Calculated properties

- the gas-phase ligand exchange SiHCl(CH3)2 + BH3 → SiH2ClCH3 + BH2CH3: transition-state theory with Eckart tunneling on CCSD(T)//ωB97X-D3(BJ) (remark: not checked against measurements) log10(k∞/cm³ molecule⁻¹ s⁻¹) at 100 °C -23.2, log10(k∞/cm³ molecule⁻¹ s⁻¹) at 200 °C -21.3, log10(k∞/cm³ molecule⁻¹ s⁻¹) at 300 °C -20.0, log10(k∞/cm³ molecule⁻¹ s⁻¹) at 400 °C -19.1